TiPrO3 (R-3c), +1% biaxial strain in the (0001) plane by DFT (PBE) → atomic volume 12.3 Å^3/atom
Al2LaKGe2 (Pmm2) by DFT (PBEsol) → atomic volume 24.6 Å^3/atom
BiTiO3 (Pm-3m) by PET-OMat-S (machine-learned potential) → Hill shear modulus 57.75 GPa, VRH Young's modulus 156.4 GPa, C11 286.0 GPa, C12 126.0 GPa, C44 46.32 GPa, VRH Poisson's ratio 0.355
ScInSe2Te, sheet by DFT (LDA) (remark: doubtful) → E_vac − E_CBM 5.57 eV
hcp Al by DFT (PBE) → electronic DOS in a window of about ±0.2 eV centered on the Fermi energy 0.427 states/eV per atom, mean Fermi velocity ⟨vF⟩ 14.67 10⁵ m/s, Hill shear modulus 18.03 GPa, VRH Young's modulus 50.09 GPa, C11 118.7 GPa, C12 60.71 GPa [experimental value: Al (Fm-3m): Young's modulus 70 GPa (thin rod); Al (fcc, Fm-3m): shear modulus 25 GPa (298 K)]
1T-TiTe2 (P-3m1) by PBE+D3(BJ) → ρ0λ within the basal plane 15.77 10⁻¹⁶ Ω m², c-axis resistivity scaling figure of merit (ρ0λ) 46.62 10⁻¹⁶ Ω m²
CrMoN2 (P63/mmc) by CHGNet 0.3.0 (machine-learned potential) → atomic volume 9.1 Å^3/atom
orthorhombic IrSi, +6.75% shear strain between [100] and [010] by MACE-MPA-0 (machine-learned potential) → elastic strain energy 21.36 meV per atom, shear stress τ 6.811 GPa
InAlS3 (P63/mmc) by DFT (PBEsol) → min. optical phonon freq. at Γ (imag. as negative) -36.38 cm^-1
rock-salt ScN (Fm-3m) by DFT (PBE) → VRH Poisson's ratio 0.189, vL (polycrystal) 9.815 km s⁻¹, polycrystalline shear wave velocity 6.080 km s⁻¹, Debye temperature ΘD from the average sound velocity 884.9 K [experimental value: Debye temperature 721 K]
TaSiCSn (Pmm2) by PET-MAD-S 1.6 (machine-learned potential) (remark: without LO-TO splitting) → highest optical phonon frequency at Γ 827 cm^-1
Li6AsPO8 (P23) by SevenNet-0 (machine-learned potential) → enthalpy of formation -2.08 eV per atom
NiCo (Fd-3m) by DFT (LDA) → calculated E_gap 0.00 eV
SnCdPbH2 (P3m1) by DFT (PBEsol) (remark: without LO-TO splitting) → highest optical phonon frequency at Γ 1391 cm^-1
BeGeS3 (R3m), -1.6% biaxial strain in the (0001) plane by PBE+D3(BJ) → atomic volume 18.1 Å^3/atom
ordered VS1.5Se0.5 (P3m1) by PBE+D3(BJ) → electronic DOS in a window of about ±0.4 eV centered on the Fermi energy 0.506 states/eV per atom, spin polarization ratio near the Fermi energy -14.93 %, maximum site-projected spin moment 0.740 Bohr magnetons
SnIn (P6_3/mmc) by DFT (PBE) → atomic volume 29.9 Å^3/atom
BiSbIBr5, 2D sheet, +2.25% biaxial strain in its plane by DFT (LDA) (remark: doubtful) → valence band maximum below the vacuum level 7.11 eV
Mg2MoAs2F (P-6m2) by PET-MAD-S 1.6 (machine-learned potential) → C44 16.73 GPa
AlScCu2O4 (P-3m1) by DFT (PBEsol) → atomic volume 11.3 Å^3/atom
sulvanite-type TaCu3Se4 (P-43m), +2.4% uniaxial strain along [111] by optB88-vdW → electron effective mass m* 1.11 m_0
ordered In0.5Ga0.5S (P-6m2) by PBE+D3(BJ) → C13 11.60 GPa, C33 40.10 GPa, C44 9.98 GPa, VRH Poisson's ratio 0.257
PbCaTi2O6 (P4/mmm) by SevenNet-0 (machine-learned potential) → atomic volume 12.1 Å^3/atom
ordered Ge0.25Si0.75 (Cm), +1% uniaxial strain along [001] by GFN1-xTB (tight binding) → atomic volume 24.4 Å^3/atom